compound; symmetry; system; method; remark; result
elementary step CCOH* + * → CCO* + H* on Ir(211); -; -; r2SCAN+rVV10//rev-vdW-DF2; the same calculation in rev-vdW-DF2 missed its lab check; activation barrier relative to the adsorbed reactant 1.18 eV
SiH3SiH2SiH2(ads) on the mixed Ni–Si termination of NiSi(010) (unit cell edges b < a < c); -; -; r2SCAN+rVV10//rev-vdW-DF2; the same calculation in rev-vdW-DF2 missed its lab check; formation energy w.r.t. SiH4(g) + H2(g) -1.83 eV
CH3NHCHCH2(ads) on CoSi(100) with Co/Si termination; -; -; rev-vdW-DF2; this method missed its lab check on binding energies; "harmonic-oscillator adsorption free energy at 10 Pa, 200 °C -0.37 eV; harmonic-oscillator adsorption free energy at 10 Pa, 300 °C -0.08 eV; harmonic-oscillator adsorption free energy at 10 Pa, 400 °C 0.21 eV"
regular As-As bond with added H near the interface of Al2O3 on As-terminated In0.5Ga0.5As(001); -; 1.2 Å deep in In0.5Ga0.5As, interface 1, top As-terminated In0.5Ga0.5As(001)/Al2O3 interface; r2SCAN meta-GGA; "one site in one model; one charge is only metastable; includes a wider rearrangement of the stack; the same calculation in HSE06 missed its lab check"; thermodynamic charge transition level ε(+2/+1) referenced to the In0.5Ga0.5As valence band maximum -1.09 eV
Si substituting for Co at the Σ5 (310)[001] symmetric tilt grain boundary in fluorite CoSi2; -; one antisite atom per 0.89 nm²; DFT (PBEsol); not checked against measurements; energy change on moving the solute from a substitutional site in bulk CoSi2 to the most stable segregation site -1.22 eV
surface reaction Si3H8_ads + Cl_ads → SiH3SiH2SiH2_ads + HCl_ads on Si-terminated TaSi2(10-12); -; -; r2SCAN+rVV10//rev-vdW-DF2; "the same calculation in rev-vdW-DF2 missed its lab check; only an estimate, as no saddle converged; the top lies below the separated reactants or products"; barrier height from the separately adsorbed reactants 0.44 eV
V_N near the Si3N4/GaN interface on the polar faces of GaN; -; amorphous Si3N4 on GaN(000-1) (N face), interface no. 2, 1.4 Å from the interface into the Si3N4, site with 3 Si nearest neighbours; HISS; "one site in one model; not converged with the cell's size; the same calculation in HSE06 missed its lab check"; thermodynamic charge transition level ε(+1/-1) referenced to the GaN valence band maximum 3.11 eV
bare Ru(0001); -; "reaction Ru(C6H6)(chd) → Ru(chd)* + C6H6* (Ru(C6H6)(chd) = (benzene)(1,3-cyclohexadiene)ruthenium) at a full inhibitor layer of acetic acid (bound by AcOH → C2H3O2* + ½ H2; 7.6 per nm²), less one molecule per cell,, 1.57 nm² cell"; r2SCAN+rVV10; "not checked against measurements; a structure isn't fully relaxed; a surface atom is drawn up, over an unknown barrier; from a constrained structure, not a true saddle; its electronic state is in doubt"; "ETS relative to the separated reactants 6.50 eV; activation barrier from the adsorbed state 7.04 eV; change in transition-state energy due to the inhibitor (inhibited − uninhibited, most favorable site on each) 9.60 eV"
α-gallium(III) nitride; -; pair made of a vacancy on the Ga sublattice and Ga-site Sc, total spin moment of 1 μB in the -2 charge state and 0 μB in the -3 charge state; DD-r2SCAN; -; "(-2/-3) triple acceptor level above the valence band 2.46 eV; (-2/-3) triple acceptor level below the conduction band 1.23 eV"
an SnS-type monolayer of GeS; -; at -1% biaxial strain, relaxed from a polar start; DFT (PBEsol); not checked against measurements; "2D stress σ along the armchair direction (σ > 0 for tension) -0.58 N/m; 2D stress in the zigzag direction (tensile positive) -0.89 N/m"
PF3 adsorbate on the silicon-terminated (112) face of tetragonal-phase MoSi2; -; -; r2SCAN+rVV10//rev-vdW-DF2; the same calculation in rev-vdW-DF2 missed its lab check; "Ead (negative = bound) -0.60 eV; formation energy relative to HF(g), PH3(g) and H2(g) -2.00 eV"
an isolated pair of neutral P and Lu atoms; -; lowest electronic state found, classical scattering by the repulsive part of the potential, by centre-of-mass energy; scalar-relativistic Hartree-Fock; not checked against measurements; "momentum-transfer cross section at 100 eV 4.04 Å²; momentum-transfer cross section at 300 eV 2.45 Å²; momentum-transfer cross section at 1000 eV 1.26 Å²; momentum-transfer cross section at 3000 eV 0.645 Å²"
dissociative ionization of gaseous NbF5(NH3) by electron impact to give NbF5 + NH3⁺ + 2 e⁻; -; -; r2SCAN-D4//ωB97X-D3(BJ); not checked against measurements; thermochemical threshold at 0 K 11.09 eV
gas-phase reaction Al(CH3CH(CH2)CH3)2I → Al(CH3CH(CH2)CH3)(CH3)I + CH3CHCH2; -; -; rev-vdW-DF2//PBE0-D3(BJ); not checked against measurements; reaction enthalpy at 298 K 76.0 kJ mol⁻¹
N6 Ta5; P6_3/mcm; Ta-site Cu, energetically preferred site among the inequivalent ones; r2SCAN meta-GGA; -; "Bader charge on Cu 0.79 e; Cu site moment, m(Cu) 0.0 μB; Ω_rel -0.7 Å³; d_min(Cu-N) 2.18 Å; d_min(Cu-Ta) 2.79 Å"
amorphous Al2O3 on amorphous InGaZnO4; -; "O vacancy (charge 0; 5.1 Å into the amorphous Al2O3 from the interface; nearest its centre are Al at 1.5 Å, Al at 2.0 Å and Al at 2.1 Å) in a stack"; PBEsol on HSE06 geometries; "atoms' shifts narrowly missed their lab check; one small model of the interface"; "initial-state shift in the 1s binding energy of one oxygen atom caused by the defect centered 2.6 Å away 0.05 eV; initial-state O 1s core-level shift (CLS) in binding energy due to the defect for a single atom at 2.7 Å from its centre (lower in value of 2 inequivalent sites there) 0.06 eV; defect-induced initial-state O 1s binding-energy shift for one atom 2.7 Å from the defect center (higher-valued of 2 site types at that distance) 0.22 eV; initial-state shift in the 1s binding energy of one oxygen atom caused by the defect centered 2.8 Å away 0.20 eV; initial-state shift in the 1s binding energy of one oxygen atom caused by the defect centered 2.9 Å away 0.05 eV; initial-state shift in the 1s binding energy of one oxygen atom caused by the defect centered 3.0 Å away 0.12 eV"